We ran transition-state theory on rev-vdW-DF2//r²SCAN+rVV10 on trichloro(cyclopentadienyl)hafnium adsorbed on a full inhibitor layer of butanethiol (bound by BuSH + OH* → C4H9S* + H2O; 3.3 per nm²), less one molecule per cell, on amorphous HfO$_{2}$ with 6.7×10¹⁴ OH/cm² (surface cell area 1.19 nm²) (remark: not checked against measurements; one patch of a glass that a learned potential made; with estimated vibrations) and found that its Arrhenius activation energy for molecular desorption (250 °C) is 1.31 eV, its log10 of the molecular desorption rate constant in s⁻¹ at 150 °C is 2.8, its log10 of the molecular desorption rate constant in s⁻¹ at 250 °C is 5.8 and its log10 of the molecular desorption rate constant in s⁻¹ at 350 °C is 7.8.